Task: estimate the HSE06 result for Ga3PSb2 (space group P3m1, #156) (remark: doubtful: the step to a band edge, which was taken from another method's bands, may not hold here).
Answer: calculated E_LUMO − E_HOMO 0.000 eV

Task: estimate the PBEsol result for a neutral tungsten antisite on the molybdenum site (W_Mo) (site 2 of 2) in ordered W0.2Mo0.8C (space group Amm2, #38) (supercell size: 30 atoms, reference: pure elements).
Answer: formation energy -0.04 eV

Task: estimate the MACE-MPA-0 (machine-learned potential) result for PtSeTe (space group P3m1).
Answer: V/N 23.9 Å³ per atom

Task: estimate the LDA result for Ti4CN3 (space group C2/m, #12).
Answer: V/N 9.2 Å³ per atom

Task: estimate the PBEsol result for a (100) film of WIr (about 11 Å thick).
Answer: WF 5.12 eV

Task: estimate the WC result for WMoTe4 (space group Pmma) (remark: doubtful).
Answer: conduction-band effective mass 0.45 m₀

Task: estimate the PBE result for the (001) surface of tetragonal Mn2As (space group P4/nmm) (6.3 Å film).
Answer: γ_surf 1.13 J/m^2

Q: What does LDA give for the (100) facet of HfSnO4 (space group Cmmm, #65) (thickness t = 6.7 Å)?
A: The E_vac − E_VBM is 8.02 eV.

Q: What does PBEsol give for a rubidium dopant on a barium site (Rb_Ba) in Ba2LaCu3O6 (space group P4/mmm, #123) (substitution level 1/4)?
A: The ΔE_sub is 3.47 eV.

Task: estimate the r2SCAN result for HfMo2 (space group Fd-3m, #227).
Answer: density of states N(E) averaged over approximately EF ± 0.4 eV 0.513 states/eV per atom

Task: estimate the MACE-MPA-0 (machine-learned potential) result for K2Pt4Se3S3 (space group Cm, #8).
Answer: V/N 25.1 Å³ per atom

Task: estimate the rSCAN result for an oxygen dopant on a fluorine site (O_F) in matlockite-type SrFCl (doped with 25% oxygen).
Answer: total magnetization of the cell 1 μB and highest spin magnetic moment among all atomic sites 0.850 μB